First-principles data

## ZB gallium arsenide, osmium on the gallium site, lowest-energy configuration for each charge state
DD-r2SCAN results
remark: the spin is unsure
E(0/-) - E_VBM: 1.22 eV
rate of change with pressure of E_T − E_V for the (0/-1) level: 8 meV/GPa
∂(E_CBM − ε(0/-1))/∂P: 106 meV/GPa

## bromellite (beryllium oxide), selenium on the oxygen site
DD-RSH-CAM results
remark: the carriers may be the host's own; the host's gap may be too wide
E(0/2-) - E_VBM: 10.21 eV
E_CBM - E(0/2-): 1.45 eV

## HfSiO4 (I41/amd), Zn on Hf's site, net spin 0 μB at charge 0 and 1 μB at charge -1, in a metastable form at charge -1
HSE06 results
remark: one charge is never the lowest (negative U)
E(0/-) - E_VBM: 1.47 eV
E_CBM - E(0/-): 5.77 eV

## tetragonal BaTiO3 (P4mm), Be on Ti's site
DD-RSH-CAM results
remark: the perfect host is probably unstable at 0 K
E(2+/+) - E_VBM: 1.17 eV
E_CBM - E(2+/+): 3.15 eV

## rutile tin dioxide (P42/mnm), zinc on the tin site, net magnetization 3 μB (q = +1), 2 μB (q = 0)
r²SCAN results
remark: the same atoms are lower as another defect; one charge would lose its carrier to a band; this method missed its lab check
E(+/0) - E_VBM: -0.19 eV
E_CBM - E(+/0): 1.97 eV

## tetragonal strontium titanate, manganese on the titanium site, net magnetization 3 μB (q = 0), 4 μB (q = -1)
r²SCAN results
remark: depends on the cell's size; may include a distortion of the host itself; this method missed its lab check
E(0/-) - E_VBM: 2.07 eV
E_CBM - E(0/-): 0.23 eV

## ordered Hf0.5Zr0.5O2 (Pc), lanthanum on the zirconium site paired with an oxygen vacancy, at an O site coordinated by 1 Hf and 2 Zr (mean distance 2.11 Å), magnetic moment 1 μB in charge state 0 and 0 μB in charge state -1
r²SCAN results
remark: this method missed its lab check
E(0/-) - E_VBM: 3.80 eV
E_CBM - E(0/-): 0.67 eV

## silicon carbodiimide nitride (Si2CN4) (Aea2), silver on the carbon site
HSE06 results
remark: less sure for a partly filled d or f shell; the host's gap may be too narrow
E(2-/3-) - E_VBM: 3.53 eV
E_CBM - E(2-/3-): 2.25 eV

## rutile magnesium fluoride (P42/mnm), iron interstitial
DD-RSH-CAM results
remark: a lower state may be missing; less sure for a partly filled d or f shell; the host's gap may be too wide; the guest may have taken a host atom's site; this method missed its lab check
E(3+/2+) - E_VBM: 6.44 eV
E_CBM - E(3+/2+): 7.78 eV
E(2+/+) - E_VBM: 10.70 eV
E_CBM - E(2+/+): 3.51 eV
E(+/-) - E_VBM: 11.78 eV
E_CBM - E(+/-): 2.44 eV

## YAl3N4 (Cm), palladium on the yttrium site, alloy with ordered site occupancies
G0W0 from r2SCAN + r2SCAN relaxation energies results
remark: less sure for a partly filled d or f shell; a charge may not be stable; an unsure finite-size correction; the host's gap may be too narrow; not converged with the cell's size; not checked against measurements
E(2-/3-) - E_VBM: 3.73 eV

## ordered ZnSe0.25S0.75 (P-43m), erbium on the zinc site, alloy with ordered site occupancies
HSE06 + a hydrogenic model with r2SCAN's band mass results
remark: the host's gap may be too narrow; this method missed its lab check; 4f levels left out
E(+/0) - E_VBM: 3.00 eV
E_CBM - E(+/0): 0.03 eV

## ordered In0.5Al0.5P (P-4m2), niobium on the indium site
HSE06 results
remark: less sure for a partly filled d or f shell
E(+/0) - E_VBM: 0.87 eV
E_CBM - E(+/0): 1.40 eV

## 4H-silicon carbide, carbon antisite on the silicon site paired with gallium on the silicon site, lowest-energy configuration for each charge state
DD-r2SCAN results
remark: its two charges lie on unlike sites or axes; not checked against measurements
E(0/-) - E_VBM: 0.67 eV
rate of change with pressure of E_T − E_V for the (0/-1) level: 0 meV/GPa
∂(E_CBM − ε(0/-1))/∂P: 3 meV/GPa

## CO-for-S substitution in a free-standing octahedral (1T) HfS2 monolayer
rev-vdW-DF2 results
remark: such values missed their lab check
E(-/2-) - E_VBM: 1.04 eV
E_CBM - E(-/2-): 0.18 eV
charge-state transition energy E(-1/-2) on the absolute vacuum scale: -5.48 eV

## m-hafnium oxide, yttrium on the hafnium site paired with a hydrogen interstitial, net magnetization 1 μB (q = +1), 0 μB (q = 0)
DD-r2SCAN results
remark: the host itself traps this carrier about as well
E(+/0) - E_VBM: 0.77 eV
E_CBM - E(+/0): 5.81 eV

## rutile titanium dioxide, chromium on the titanium site, net magnetization 0 μB (q = +2), 1 μB (q = +1)
HSE06 results
remark: depends on the cell's size; the host itself traps this carrier about as well
E(2+/+) - E_VBM: 0.49 eV
E_CBM - E(2+/+): 2.93 eV